First-principles data

Q: What does r2SCAN+rVV10 give for La3MgO in Pmmm?
A: The lanthanum 5d density of states at the Fermi energy per eV per lanthanum atom is 1.10, the lanthanum 4f density of states at the Fermi energy per eV per lanthanum atom is 0.13 and the oxygen 2p density of states at the Fermi energy per eV per oxygen atom is 0.075.